An O atom (neighbours Ga at 1.86 Å (which has 5 O), Ga at 1.89 Å (4 O), Ga at 1.91 Å (5 O); 2.31 Å from the defect) at an O vacancy (charge +2; the missing O was bonded to 4 Ga; nearest metals Ga at 1.9 Å, Ga at 2.1 Å, Ga at 2.4 Å, Ga at 2.6 Å and Ga at 3.1 Å) in amorphous Ga2O3 (1 eV broadening, energy scale calibrated to ZnO's measured peak) was studied in r2SCAN with a full core hole (remark: not checked against measurements; a learned potential made the glass), where its peak cross-section of the O K-edge absorption (1st of 2 peaks) equals 1.40 Mb and its peak cross-section of the O K-edge absorption (2nd of 2 peaks) equals 0.85 Mb.

An O atom (neighbours Zn at 1.93 Å (which has 4 O), Zn at 1.97 Å (3 O), In at 2.18 Å (5 O), In at 2.34 Å (5 O); 2.77 Å from the defect) at an O vacancy (charge 0; the missing O was bonded to 2 In and 1 Zn; nearest metals Zn at 1.7 Å, In at 1.7 Å, In at 2.1 Å, In at 3.2 Å and In at 3.4 Å) in amorphous In-Zn oxide (In:Zn = 1:1) (1 eV broadening, energy scale calibrated to ZnO's measured peak) was studied in r2SCAN with a full core hole (remark: not checked against measurements; a learned potential made the glass), where its peak cross-section of the O K-edge absorption (1st of 4 peaks) equals 0.90 Mb, its peak cross-section of the O K-edge absorption (2nd of 4 peaks) equals 0.70 Mb, its peak cross-section of the O K-edge absorption (3rd of 4 peaks) equals 0.82 Mb and its peak cross-section of the O K-edge absorption (4th of 4 peaks) equals 0.52 Mb.

An O atom (neighbours Ga at 1.89 Å (which has 4 O), Zn at 1.97 Å (4 O), Ga at 2.01 Å (5 O), In at 2.23 Å (5 O); 3.13 Å from the defect) at an O vacancy (charge +2; the missing O was bonded to 2 In and 1 Zn; nearest metals In at 2.2 Å, In at 2.5 Å, Zn at 2.7 Å, Ga at 3.4 Å and Ga at 3.5 Å) in amorphous mixed oxide of indium, gallium and zinc in the atomic proportions 1:3:2 (broadened by 1 eV, energy scale aligned to the experimental peak of ZnO) was studied in LAK with a full core hole on r2SCAN geometries (remark: not checked against measurements; a learned potential made the glass; includes a lasting rearrangement of the glass), where its peak cross-section of the O K-edge absorption (1st of 2 peaks) equals 1.13 Mb and its peak cross-section of the O K-edge absorption (2nd of 2 peaks) equals 0.63 Mb.

An O atom (neighbours Ga at 1.79 Å (which has 4 O), Zn at 1.89 Å (4 O), Zn at 1.97 Å (5 O)) in amorphous mixed oxide of indium, gallium and zinc in the atomic proportions 1:3:6 (quenched sample no. 2, free of defects, convolved with a 1 eV broadening function, energies calibrated on the observed peak of ZnO) was studied in r2SCAN with a full core hole (remark: not checked against measurements; a learned potential made the glass), where its peak cross-section of the O K-edge absorption (1st of 2 peaks) equals 1.27 Mb and its peak cross-section of the O K-edge absorption (2nd of 2 peaks) equals 0.46 Mb.

An O atom (neighbours Ga at 1.91 Å (which has 4 O), Zn at 1.98 Å (4 O), Zn at 2.11 Å (4 O), In at 2.45 Å (6 O), Zn at 2.45 Å (4 O)) in amorphous mixed oxide of indium, gallium and zinc in the atomic proportions 1:1:2 (defect-free, quenched sample 3, rearranged to a lower-energy structure, broadened by 1 eV, energy axis aligned to the experimental ZnO peak) was studied in r2SCAN with half a core hole (remark: not checked against measurements; a learned potential made the glass), where its peak cross-section of the O K-edge absorption (1st of 4 peaks) equals 1.04 Mb, its peak cross-section of the O K-edge absorption (2nd of 4 peaks) equals 1.07 Mb, its peak cross-section of the O K-edge absorption (3rd of 4 peaks) equals 1.06 Mb and its peak cross-section of the O K-edge absorption (4th of 4 peaks) equals 0.39 Mb.

Within r2SCAN with a full core hole, an O atom (of a hydroxyl; neighbours Ga at 1.92 Å (which has 5 O), In at 2.21 Å (6 O), In at 2.52 Å (6 O); H at 0.969 Å; 0.97 Å from the defect) at interstitial H (charge +1; as a hydroxyl; nearest metals Ga at 2.4 Å, In at 2.6 Å, Ga at 2.9 Å, In at 3.0 Å and In at 3.2 Å) in a-InGaO (In:Ga = 1:1) (broadened by 1 eV, energy scale aligned to the experimental peak of ZnO) (remark: not checked against measurements; a learned potential made the glass) is found to have a peak cross-section of the O K-edge absorption (1st of 2 peaks) of 1.49 Mb and a peak cross-section of the O K-edge absorption (2nd of 2 peaks) of 0.96 Mb.

An O atom (neighbours Zn at 1.98 Å (which has 4 O), Zn at 1.99 Å (4 O), In at 2.24 Å (6 O), In at 2.38 Å (6 O)) in amorphous mixed oxide of indium, gallium and zinc in the atomic proportions 5:1:3 (quenched sample no. 1, free of defects, convolved with a 1 eV broadening function, energies calibrated on the observed peak of ZnO) was studied in r2SCAN with a full core hole (remark: not checked against measurements; a learned potential made the glass), where its peak cross-section of the O K-edge absorption (1st of 4 peaks) equals 0.92 Mb, its peak cross-section of the O K-edge absorption (2nd of 4 peaks) equals 0.90 Mb, its peak cross-section of the O K-edge absorption (3rd of 4 peaks) equals 0.85 Mb and its peak cross-section of the O K-edge absorption (4th of 4 peaks) equals 0.40 Mb.

Within r2SCAN with half a core hole, an O atom (neighbours In at 2.07 Å (which has 5 O), Zn at 2.08 Å (4 O), In at 2.11 Å (6 O), In at 2.18 Å (6 O)) in amorphous mixed oxide of indium, gallium and zinc in the atomic proportions 2:1:2 (quenched sample no. 4, free of defects, convolved with a 1 eV broadening function, energies calibrated on the observed peak of ZnO) (remark: not checked against measurements; a learned potential made the glass) is found to have a peak cross-section of the O K-edge absorption (1st of 2 peaks) of 1.01 Mb and a peak cross-section of the O K-edge absorption (2nd of 2 peaks) of 1.14 Mb.